- CaTcIrSi2 in I-4m2: r2SCAN DOS at EF 0.30 per eV per atom
- Sr4PtAu3 in Pmm2: r2SCAN DOS at EF 0.48 per eV per atom
- C22H12Br4FeO2S16 in P1, triclinic: r2SCAN+rVV10 DOS at EF 0.11 per eV per atom
- orthorhombic MnAl6: r2SCAN DOS at EF 0.30 per eV per atom
- La3Si5 in P-62c, hexagonal: r2SCAN DOS at EF 0.35 per eV per atom
- Sc6Ru5In in Immm, orthorhombic: r2SCAN DOS at EF 0.37 per eV per atom
- Sr2Ag4Zn3In in P-4m2, tetragonal: r2SCAN DOS at EF 0.48 per eV per atom
- V10Ga6N in P-31m, trigonal: r2SCAN DOS at EF 0.43 per eV per atom
- Hf4AlSn in I422, tetragonal: r2SCAN DOS at EF 0.55 per eV per atom
- Hf2Ga3Al3 in Pmmm, orthorhombic: r2SCAN DOS at EF 0.41 per eV per atom
- Y2ScRu2 in Immm, orthorhombic: r2SCAN DOS at EF 0.67 per eV per atom
- FeRh2Zn in P4/mmm, tetragonal: r2SCAN DOS at EF 0.22 per eV per atom
- Li2V6O13 in C2/m, monoclinic: r2SCAN+U DOS at EF 0.27 per eV per atom
- MgZr2Zn6 in P6/mmm, hexagonal: r2SCAN DOS at EF 0.35 per eV per atom
- Mg2Rh2Zn in P4/mbm, tetragonal: r2SCAN DOS at EF 0.37 per eV per atom
- MgPt4 in I4/m, tetragonal: r2SCAN DOS at EF 0.94 per eV per atom
- LaAu3Ga2 in C2/m, monoclinic: r2SCAN DOS at EF 0.43 per eV per atom
- TiTa2AlC2 in P6_3/mmc, hexagonal: r2SCAN DOS at EF 0.23 per eV per atom
- Sc6Mg2C in Fm-3m, cubic: r2SCAN DOS at EF 0.88 per eV per atom
- Sc3PdAl3Si2 in P-62m, hexagonal: r2SCAN DOS at EF 0.40 per eV per atom
- Ti3Ge2 in P4/mbm, tetragonal: r2SCAN DOS at EF 0.66 per eV per atom
- Hf3Zr3FeGa2 in P-62m, hexagonal: r2SCAN DOS at EF 0.93 per eV per atom
- Y3Zr4 in P63/m: r2SCAN DOS at EF 1.42 per eV per atom
- Hf2Nb4Al3C3 in C2/c: r2SCAN DOS at EF 0.31 per eV per atom